Calculated properties

dissociative (e,2e) reaction of gas-phase C3H6 leading to atomic H and rearranged CH3CHCH⁺, parent molecule: propene
functional: ωB97M-V//ωB97X-D3(BJ)
thermochemical onset at 0 K: 11.90 eV